First-principles data

AlN, migration of the oxygen interstitial, charge state -2 / r2SCAN meta-GGA / ΔEm for migration in the (0 0 1) plane 1.18 eV / three-dimensional diffusion barrier (upper limit) 1.46 eV
SiC, migration of the bromine interstitial, 3C, charge state +1 / RPA+ on r2SCAN's orbitals (remark: r2SCAN's barrier changed by -0.31 eV from the smaller supercell to the larger, so it may not be converged in the cell's size; In r2SCAN a form with the displaced host atom further from the guest, or the host further rearranged, lies up to 0.4 eV below the lowest compact form; this method missed its lab check) / Em (3D) 1.51 eV